Computed values

Crystal & Space group & Case & Method & IP [eV] \\
\hline
K2HOBr(010) surface & P21/m & thickness t = 8.4 Å & HSE06 & 6.08 \\
RaBiO2I(100) surface & Cmcm & thickness t = 12.3 Å & HISS & 6.18 \\